GeS$_4$Si (I$\bar{4}$), -2% biaxial strain parallel to (100) | DFT-HSE06 | c-axis lattice parameter: 8.651 angstrom | density ρ: 2.788 g/cm³ | average nearest-neighbor distance: 2.137 angstrom | smallest first-neighbour distance of silicon: 2.119 angstrom | maximum first-shell bond length around silicon: 2.125 angstrom | strain perpendicular to the (100) plane: 0.924 %